Computed values

1. gaseous TiCl(NMe2), name: chloro(dimethylamido)titanium: binary-encounter-Bethe (BEB) theory on G0W0 levels//ωB97X-D3(BJ) (remark: not checked against measurements) maximum total ionisation cross section by electron impact 16.6 Å², E(σ_max) for electron-impact ionization 72 eV
2. gaseous GaMe(SiMe3), name: methyl(trimethylsilyl)gallium: binary-encounter-Bethe (BEB) theory on Hartree-Fock orbitals with an ωB97M-V threshold (remark: this method missed its lab check) maximum total ionisation cross section by electron impact 18.8 Å²
3. gaseous Te(OH)2, name: dihydroxotellurium: binary-encounter-Bethe (BEB) theory on G0W0 levels//ωB97X-D3(BJ) (remark: this method missed its lab check) maximum total ionisation cross section by electron impact 9.07 Å²
4. gaseous SeH(NMe2), name: (dimethylamido)hydridoselenium: binary-encounter-Bethe (BEB) theory on Hartree-Fock orbitals with an ωB97M-V threshold (remark: this method missed its lab check) maximum total ionisation cross section by electron impact 12.3 Å²